First-principles data

Calculations on the initial uptake of (benzene)(1,3-cyclohexadiene)ruthenium with no inhibitor on bare Ru(0001) vs. methylated amorphous SiO₂ standing in for SiOCH, σ(Si-CH₃) = 2.8 nm⁻², σ(OH) = 1.4 nm⁻² (10 Pa precursor partial pressure) with transition-state theory on optB88-vdW//r²SCAN+rVV10 (no better than guessing on published processes) (remark: r2SCAN+rVV10 missed its lab check on sticking probabilities; first steps on ideal surfaces, not a film's selectivity; one patch of a glass that a learned potential made; the limits are for a further step that takes 1 s or no time; the slab may have a lower form; this approach missed its lab check on selectivity; uptake on Ru(0001) may be too high; uptake on SiOCH may be too low) yield a lower limit of log10 of the uptake-rate ratio Ru(0001)/SiOCH at 150 °C of 7.2, a lower limit of log10 of the uptake-rate ratio Ru(0001)/SiOCH at 250 °C of 7.1, a lower limit of log10 of the uptake-rate ratio Ru(0001)/SiOCH at 350 °C of 6.9, an upper limit of the common logarithm of the uptake rate on Ru(0001) divided by that on SiOCH, 150 °C of 10.0, an upper limit of the common logarithm of the uptake rate on Ru(0001) divided by that on SiOCH, 250 °C of 11.8 and an upper limit of the common logarithm of the uptake rate on Ru(0001) divided by that on SiOCH, 350 °C of 13.1.